First-principles data

A neutral Cd monovacancy in monoclinic Pb2Cd2SnSe5 (C2/m) (30 atoms per supercell, pure elements as reference) was studied in PBEsol, where its formation enthalpy equals 1.1 eV.
A neutral O interstitial in tetragonal YNi12 (I4/mmm) (26 atoms per supercell, pure elements as reference) was studied in PBEsol, where its formation enthalpy equals -2.1 eV.
A neutral Ni-on-Ge antisite defect (site 2 of 4) in monoclinic Pt3Ni5Ge5Si3 (Cm) (32 atoms per supercell, pure elements as reference) was studied in N12 (remark: doubtful: it includes the strain energy of another functional's geometry), where its formation enthalpy equals 1.5 eV.
A neutral S-on-Se antisite defect (site 3 of 3) in monoclinic ordered Hg0.5Zn0.5S0.5Se0.5 (Cm) (48 atoms per supercell, pure elements as reference) was studied in PBEsol, where its formation enthalpy equals -0.2 eV.
Within revTPSS, a neutral Ca monovacancy in 6R-CaSi2 (24-atom supercell, Si-rich conditions) (remark: doubtful: it includes the strain energy of another functional's geometry) is found to have a formation enthalpy of 1.5 eV.
Within HSE06, a neutral Ba vacancy in Ba2TaO4 (I4/mmm) (35-atom cell, from the pure elements) (remark: doubtful: it includes the strain energy of another functional's geometry) is found to have a formation enthalpy of -0.3 eV.
A neutral Ga-on-Sb antisite defect in tetragonal Ga2AlPSb2 (I-4m2) (30 atoms per supercell, pure elements as reference) was studied in LDA (remark: doubtful: it includes the strain energy of another functional's geometry), where its formation enthalpy equals 1.7 eV.
Within PBEsol, a neutral P monovacancy (site 3 of 7) in monoclinic Ga4Al4NP7 (Cm) (32 atoms per supercell, pure elements as reference) is found to have a formation enthalpy of 2.8 eV.
Within LAK, a neutral Cu interstitial in tetragonal MgIn2Se4 (P-42m) (28 atoms per supercell, pure elements as reference) (remark: doubtful: it includes the strain energy of another functional's geometry) is found to have a formation enthalpy of 1.1 eV.
A neutral Hf monovacancy (site 2 of 2) in trigonal HfTaNbN3 (P3m1) (48 atoms per supercell, pure elements as reference) was studied in HSE06 (remark: doubtful: it includes the strain energy of another functional's geometry), where its formation enthalpy equals 1.4 eV.
Within MACE-MPA-0 (machine-learned potential), a neutral Sn monovacancy (site 2 of 2) in a sheet of NbSn3S8 (36 atoms per supercell, pure elements as reference) is found to have a formation enthalpy of 4.7 eV.
Within PBEsol, a neutral Au self-interstitial in tetragonal ordered AuIn0.5Al1.5 (P-4m2) (24 atoms per supercell, pure elements as reference) is found to have a formation enthalpy of 0.7 eV.
A neutral Ag monovacancy (3-fold site) in monoclinic Ag5Hg4P8Cl5 (C2/m) (44 atoms per supercell, pure elements as reference) was studied in r2SCAN, where its formation enthalpy equals 1.3 eV.
A neutral Si-on-Ge antisite (site 1 of 2) in GeSi3C3Sn (P3m1) (48-atom cell, from the pure elements) was studied in SevenNet-l3i5 (machine-learned potential) (remark: doubtful: it relaxed to a cell whose proportions differ from the given one's by over 8%), where its formation enthalpy equals 0.0 eV.
Within rVV10, a neutral Te monovacancy (next to 3 Mo) in orthorhombic ordered W0.25Mo0.75STe (Pmm2) (24 atoms per supercell, pure elements as reference) is found to have a formation enthalpy of 2.5 eV.
A neutral Ga monovacancy (site 5 of 5) in monoclinic InGa5AlSb7 (Cm) (42 atoms per supercell, pure elements as reference) was studied in r2SCAN (remark: doubtful), where its formation enthalpy equals 2.5 eV.
A neutral Nb monovacancy (next to 6 Se) in trigonal NbWS2Se2 (P3m1) (48 atoms per supercell, pure elements as reference) was studied in HSE06 (remark: doubtful: it includes the strain energy of another functional's geometry), where its formation enthalpy equals 4.4 eV.
A neutral V-on-Ti antisite (12-fold site) in TiVCSi (Pmm2) (32-atom cell, from the pure elements) was studied in LDA (remark: doubtful: it includes the strain energy of another functional's geometry), where its formation enthalpy equals 0.5 eV.
Within SevenNet-l3i5 (machine-learned potential), a neutral Y-on-Sc antisite defect (site 2 of 2) in monoclinic YSc3Al2N6 (C2/m) (36 atoms per supercell, pure elements as reference) is found to have a formation enthalpy of 0.7 eV.
A neutral Se-on-S antisite defect (site 3 of 7) in trigonal TaMo3S7Se (P3m1) (48 atoms per supercell, pure elements as reference) was studied in HSE06+D3(BJ) (remark: doubtful: it includes the strain energy of another functional's geometry), where its formation enthalpy equals 0.6 eV.
Within HSE06, a neutral Mn vacancy (site 3 of 4) in Mn7InN2 (P4/mmm) (40-atom cell, from the pure elements) (remark: doubtful: it includes the strain energy of another functional's geometry) is found to have a formation enthalpy of 0.5 eV.
Within r2SCAN, a neutral Re-on-Se antisite (next to 3 Mo) in Mo3ReS4Se4 (Imm2) (24-atom cell, from the pure elements) (remark: doubtful: it includes the strain energy of another functional's geometry) is found to have a formation enthalpy of 6.2 eV.
A neutral Co-on-Ag antisite defect in cubic NbCo4Ag (F-43m) (24 atoms per supercell, pure elements as reference) was studied in r2SCAN+rVV10, where its formation enthalpy equals -0.3 eV.
A neutral Nb monovacancy (site 1 of 5) in tetragonal TaNb14Sb (P4/mmm) (32 atoms per supercell, pure elements as reference) was studied in AM05 (remark: doubtful: it includes the strain energy of another functional's geometry), where its formation enthalpy equals 3.4 eV.
Within LAK, a neutral B vacancy in Li2BF5 (I41/amd) (32-atom cell, from the pure elements) (remark: doubtful: it includes the strain energy of another functional's geometry) is found to have a formation enthalpy of 14.7 eV.
A neutral Rb monovacancy in tetragonal Rb2KMnF6 (I4/m) (30 atoms per supercell, pure elements as reference) was studied in r2SCAN+rVV10 (remark: doubtful: it includes the strain energy of another functional's geometry), where its formation enthalpy equals 4.1 eV.
Within r2SCAN, a neutral Al interstitial in In2AlSb3 (Pmmn) (24-atom cell, from the pure elements) (remark: doubtful: it includes the strain energy of another functional's geometry) is found to have a formation enthalpy of 1.2 eV.
A neutral Al monovacancy (12-fold site) in monoclinic V2Al3 (C2/m) (30-atom supercell, V-rich conditions) was studied in PET-OMAD-S (machine-learned potential), where its formation enthalpy equals 2.0 eV.
A neutral In monovacancy (site 2 of 5) in monoclinic ordered In0.625Al0.375As (Cm) (32 atoms per supercell, pure elements as reference) was studied in mBEEF (remark: doubtful: it includes the strain energy of another functional's geometry), where its formation enthalpy equals 3.6 eV.
A neutral Te vacancy (next to 3 Mo) in WMoSe2Te2 (Pmm2) (24-atom cell, from the pure elements) was studied in SOGGA (remark: doubtful: it includes the strain energy of another functional's geometry), where its formation enthalpy equals 3.1 eV.
Within HSE06, a neutral C monovacancy (site 1 of 2) in monoclinic Zr8C3N2 (C2/m) (26 atoms per supercell, pure elements as reference) (remark: doubtful: it includes the strain energy of another functional's geometry) is found to have a formation enthalpy of 2.7 eV.
Within optPBE-vdW, a neutral S vacancy (site 6 of 7) in In2Sn3S7 (P21/m) (48-atom cell, from the pure elements) (remark: doubtful: it includes the strain energy of another functional's geometry) is found to have a formation enthalpy of 1.6 eV.